Computed values

When the etch step (*O)3Ge(OH) + HF(g) → (*O)3GeF + H2O(g) (HF replacing OH; Ge in place of the reacting Si atom) on single-silanol-terminated (101) surface of α-cristobalite SiO2 with a hydroxyl density of 4.9 nm⁻² (in-plane cell area of 1.63 nm²) is calculated with r²SCAN+rVV10 (remark: this method missed its lab check on barriers), the activation barrier relative to the adsorbed reactants is 0.87 eV, the ETS (relative to separated reactants) is 0.20 eV and the reverse barrier height measured from the adsorbed product state is 1.02 eV. We ran RPBE//r²SCAN+rVV10 on the etch step (*Ge)(*GeH)(*Si)Si(OH) + HF(g) → (*Ge)(*GeH)(*Si)SiF + H2O(g) (HF replacing OH) on dimer-reconstructed (100) face of Si0.5Ge0.5 with OH bound to each dimer's silicon atom and H to its germanium partner, alternating sides along the row (initial coordination shell of Si: O at 1.66 Å, Si at 2.36 Å, two Ge at 2.40 and 2.47 Å, rupture of the 1.66 Å bond, supercell area 1.22 nm²) (remark: r2SCAN+rVV10 missed its lab check on barriers; one random arrangement of the alloy) and found that its activation barrier relative to the adsorbed reactants is 1.18 eV, its ETS (relative to separated reactants) is 0.83 eV and its reverse barrier height measured from the adsorbed product state is 1.23 eV. When the reaction [C2H3O2]* + Hf(OiPr)4 → OiPr* + [C2H3O2]Hf(OiPr)3 (Hf(OiPr)4 = tetraisopropoxohafnium) at a full inhibitor layer of acetic acid (bound by AcOH + NH2* → C2H3O2* + NH3; 4.3 per nm²) on amorphous Si3N4 with 4.3×10¹⁴ cm⁻² NH2 and 4.3×10¹⁴ cm⁻² NH (supercell area of 1.16 nm²) is calculated with optB88-vdW//r²SCAN+rVV10 (remark: not checked against measurements; crowded by its periodic images; its edge-sharing tetrahedra may be unusually reactive; one patch of a glass that a learned potential made; the slab has a lower form), the activation energy from the adsorbed state is 2.53 eV. When the reaction Ru(EtCp)2 → C14H17Ru* + H* (by C-H scission, on the surface's metal atoms; Ru(EtCp)2 = bis(ethylcyclopentadienyl)ruthenium) at a full inhibitor layer of pivalic acid (bound by tBuCOOH → C5H9O2* + ½ H2; 3.9 per nm²) on TiN(100) (clean surface) (supercell area of 1.78 nm²) is calculated with rev-vdW-DF2//r²SCAN+rVV10 (remark: not checked against measurements; from a constrained structure, not a true saddle; its electronic state is in doubt; the reference layer relaxed to a lower form), the activation energy from the adsorbed state is 3.23 eV. When the reaction B-N + HF → B-F + H-N of one molecule with one B-N bond in amorphous SiBCN with 8% H (modelled as Si28B24N54C8H10) (at one 1.46 Å bond picked as typical, with the attacked B bonded to 3 N, and the leaving N to 1 B and 2 Si at angles of 81° and 83° to the bond) is calculated with rev-vdW-DF2 on r²SCAN+rVV10 geometries (remark: barely checked against measurements; the glass is a bond-switching model; this glass's gap and easiest reactions may be those of defects; probably about 0.2 eV too low, to judge by coupled cluster on molecules; the highest of 2 saddles; next to no barrier is left with zero-point energy; a higher saddle may lie on the way), the activation barrier ΔE‡ referenced to the molecule's most stable precursor state at the bond is 0.02 eV. We ran optB88-vdW//r²SCAN+rVV10 on the reaction Ge-H* + SiH4 → Ge-SiH3* + H2 on germanium (100) surface, 2×1 dimer reconstruction, with one hydrogen atom on each dimer atom (supercell area of 1.28 nm²) (remark: r2SCAN+rVV10 missed its lab check on barriers; other bonds change too) and found that its activation energy from the adsorbed state is 1.57 eV and its apparent activation energy relative to the separated reactants is 1.31 eV. We ran r²SCAN+rVV10 on the reaction O-Hf(NMe2)3* + H2O → O-Hf(NMe2)2(OH)* + HNMe2 (co-reactant's ligand exchange; following O-H* + Hf(NMe2)4 → O-Hf(NMe2)3* + HNMe2; the grafted Hf is bonded to two O and one OH of the surface) on m-ZrO2(001) surface hydroxylated with 7.5 bridge-bonded OH per nm² (surface supercell of 1.07 nm²) (remark: this method missed its lab check on barriers) and found that its Ea from an intermediate is 0.27 eV, its TS energy vs. separated reactants is -0.94 eV, its Ea,rev (from an intermediate) is 0.45 eV and its overall energy barrier including desorption (largest rise from any state to a later one) is 1.06 eV. When the reaction Si-H* + Hf(NEtMe)4 → Si-NEtMe* + HfH(NEtMe)3 (Hf(NEtMe)4 = tetrakis(ethylmethylamido)hafnium) on silicon (100) surface, 2×1 dimer reconstruction, with one hydrogen atom on each dimer atom (supercell area of 1.18 nm²) is calculated with rev-vdW-DF2//r²SCAN+rVV10 (remark: r2SCAN+rVV10 missed its lab check on barriers; a higher saddle may lie on the way; an unconfirmed saddle; crowded by its periodic images), the activation energy from the adsorbed state is 0.98 eV and the apparent activation energy relative to the separated reactants is 0.23 eV. We ran HSE06-D3(BJ)//r²SCAN+rVV10 on the reaction N-H* + N-AlMe2* → (N)2AlMe* + CH4 (later ligand exchange; following N-H* + AlMe3 → N-AlMe2* + CH4; the grafted Al is bonded to one N and one NH2 of the surface) on AlN(10-10) fully covered by NH2 on the top Al sites and H on the top N sites, one per site (surface supercell of 0.93 nm²) (remark: r2SCAN+rVV10 missed its lab check on barriers; a higher saddle may lie on the way; a lower path may exist) and found that its Ea is 1.63 eV and its activation energy of the reverse reaction starting from the adsorbed products is 1.02 eV. When the ligand transfer Cl* + Zn(C2H5)2 → C2H5* + ZnCl(C2H5), which hands C2H5 to a top Ni atom (originally bonded to 5 Cl) on NiCl2(10-14) (cell area 1.44 nm²) is calculated with HSE06-D3(BJ)//r²SCAN+rVV10 (remark: r2SCAN+rVV10 missed its lab check on barriers; a lower path may exist; a spin crossing wasn't calculated; its electronic state is in doubt; the saddle may be that of another motion), the activation barrier relative to the adsorbed state is 1.85 eV, the ETS relative to the separated reactants is 1.03 eV, the reverse activation barrier relative to an intermediate is 0.61 eV and the overall barrier including desorption (largest rise from any state to a later one) is 2.18 eV. We ran rev-vdW-DF2//r²SCAN+rVV10 on the etch step *RuO2F + *F → RuO2F2(g) (the Ru is an adatom, and takes F from the terrace) on Ru(0001) with 4.0 F per nm² on its terrace (1.01 nm² cell) (remark: not checked against measurements; a higher saddle may lie on the way; a structure isn't fully relaxed; the path was followed in a higher electronic state) and found that its Ea is 0.77 eV. We ran rev-vdW-DF2//r²SCAN+rVV10 on the reaction [C4H9O3P]H* + MoCl5 → [C4H9O3P]MoCl4* + HCl at a full inhibitor layer of butylphosphonic acid (bound by BuPO3H2 + OH* → PC4H10O3* + H2O; 5.6 per nm²), less one molecule per cell, on model native oxide of Cu: Cu2O(100), bridging OH coverage 5.6 per nm² (supercell area of 1.43 nm²) (remark: not checked against measurements; from a constrained structure, not a true saddle; its electronic state is in doubt; the adsorbed precursor is ionized, so this holds only at about one per cell; the reference layer relaxed to a lower form; the true top may be higher) and found that its activation energy from the adsorbed state is 2.20 eV. When the reaction NH3(g) + C2H5* → NH2* + C2H6(g) (exchange with a surface group; the molecule's H atom bonds to the surface group's C atom, and the rest of the molecule stays on the surface) at a surface Ga atom on otherwise unpassivated GaN(11-20) surface (neighbouring N atom carrying H, lateral cell area 1.14 nm²) is calculated with RPBE//r²SCAN+rVV10 (remark: not checked against measurements), the activation barrier relative to the adsorbed state is 1.73 eV, the TS energy vs. separated reactants is 0.91 eV and the activation energy of the reverse reaction starting from the adsorbed products is 1.27 eV. When the reaction C2H3O2* + H2 → AcOH + H* at a full inhibitor layer of acetic acid (bound by AcOH + OH* → C2H3O2* + H2O; 6.7 per nm²) on a-HfO2 with a surface OH coverage of 6.7 per nm² (supercell area of 1.19 nm²) is calculated with optB88-vdW//r²SCAN+rVV10 (remark: r2SCAN+rVV10 missed its lab check on layers' densities and losses; an approximate top, which may be no true saddle; an unconfirmed saddle; one patch of a glass that a learned potential made), the activation energy from the adsorbed state is 2.08 eV and the apparent activation energy relative to the separated reactants is 1.95 eV. We ran HSE06-D3(BJ)//r²SCAN+rVV10 on the etch step *Al + *OH + HCl(g) → *Al-Cl + H2O(g) (HCl turning OH into H2O) on amorphous Al2O3 surface with 7.2 OH nm⁻² (cell area 1.11 nm²) (remark: not checked against measurements; a higher saddle may lie on the way; one patch of a glass that a learned potential made; the saddle covers only a later part of the step; the surface is metastable, as it has a lower form) and found that its activation energy from the initial state is 0.27 eV, its ETS relative to the separated reactants is -0.54 eV and its overall barrier including desorption (largest rise from any state to a later one) is 0.28 eV. We ran RPBE//r²SCAN+rVV10 on the reaction O-H* + O-Hf(NEtMe)3* → (O)2Hf(NEtMe)2* + HNEtMe (later ligand exchange; following O-H* + Hf(NEtMe)4 → O-Hf(NEtMe)3* + HNEtMe; the grafted Hf is bonded to one O and one OH of the surface) on hydroxyl-terminated hexagonal La2O3(0001) with a surface OH density of 10.0 nm⁻² (surface supercell of 1.20 nm²) (remark: r2SCAN+rVV10 missed its lab check on barriers) and found that its Ea is 0.47 eV, its activation energy of the reverse reaction starting from the adsorbed products is 0.82 eV and its overall energy barrier including desorption (largest rise from any state to a later one) is 0.47 eV.